Calculated properties

ordered Pt<sub>2</sub>Ge<sub>0.5</sub>Si<sub>0.5</sub> in P-6m2 by DFT (r2SCAN) (remark: doubtful: it includes the strain energy of another functional's geometry) -> enthalpy of formation -0.31 eV/atom
MoV<sub>3</sub>O<sub>8</sub> in Cm, at p = 6 GPa by DFT (r2SCAN) -> a-axis length 12.23 Å, length of lattice vector b 3.674 Å, lattice parameter c 6.322 Å, density 4.704 g/cc, avg. NN distance r<sub>NN</sub> 1.798 Å, shortest Mo nearest-neighbour distance 1.908 Å
WSSe, sheet, +1% uniaxial strain along a shortest lattice vector by HSE06@PBE -> IP 5.54 eV
La4Se3S2O2 in Amm2 by AM05 -> m<sub>e</sub>* 0.40 m0
InB<sub>2</sub>Sb<sub>2</sub>As in P3m1, at p = 6 GPa by DFT (LDA) -> mean density of states in a window of roughly ±0.2 eV centred on E<sub>F</sub> 0.123 states/eV per atom
MgCd<sub>2</sub>ZnS<sub>4</sub> in P3m1, uniaxial [11-20] strain of +1.6% by mBJ -> m<sub>e</sub>* 0.32 m0
ordered Sn<sub>0.5</sub>Si<sub>0.5</sub>O<sub>2</sub> in R-3m by DFT (PBEsol) -> enthalpy of formation -2.05 eV/atom
MgCdH<sub>3</sub>F in Amm2, lattice fixed to that of MgHgH<sub>3</sub>F by DFT (PBEsol) -> avg. NN distance r<sub>NN</sub> 1.935 Å, mean first-shell distance at the Cd site 1.887 Å
trigonal Ga4TeSeS2 in P3m1, #156, +2% strain applied along the [1-100] axis by PBE+D3(BJ) -> a-axis length 3.828 Å, lattice parameter c 15.66 Å, density 4.649 g/cc, avg. NN distance r<sub>NN</sub> 2.451 Å, shortest Se nearest-neighbour distance 2.486 Å, longest Se bond length in the first coordination shell 2.500 Å
ScTi<sub>2</sub>BiO<sub>6</sub> in R3 by DFT (PBEsol) -> density 6.487 g/cc, avg. NN distance r<sub>NN</sub> 2.039 Å, a-axis length 5.514 Å, lattice parameter c 13.00 Å, mean Ti-site bond distance (CN = 6) 2.023 Å
V<sub>3</sub>Al in Pm-3n, spin-unpolarized by DFT (PBE) -> calculated energy gap 0.00 eV [experiment: V3Al (A15, Pm-3n): band gap = 0 eV (a metal, no gap)]
Hf<sub>2</sub>Sn<sub>2</sub>PI in P4mm by DFT (r2SCAN) -> atomic volume 22.5 Å^3/atom
KScHf2O6 in P4/mmm by DFT (PBEsol) -> atomic volume 13.0 Å^3/atom
CdGe<sub>4</sub>Se<sub>2</sub>Te<sub>3</sub> in I4mm by DFT (PBE) -> density 5.855 g/cc, avg. NN distance r<sub>NN</sub> 2.742 Å, a-axis length 4.145 Å, lattice parameter c 31.16 Å, mean Cd-site bond distance (CN = 5) 2.987 Å
LiCu<sub>7</sub>O<sub>4</sub> in P2/m by MACE-MPA-0+D3(BJ) (machine-learned potential) -> Hill shear modulus 9.38 GPa, Hill-averaged Young's modulus 27.39 GPa, ν<sub>VRH</sub> 0.461, v<sub>L</sub> (polycrystal) 4.782 km/s, polycrystalline shear wave velocity 1.289 km/s, Debye temperature derived from elastic moduli 188.0 K
Ti<sub>2</sub>Si<sub>4</sub>C<sub>5</sub> in R-3m by rev-vdW-DF2 -> mean density of states in a window of roughly ±0.4 eV centred on E<sub>F</sub> 0.240 states/eV per atom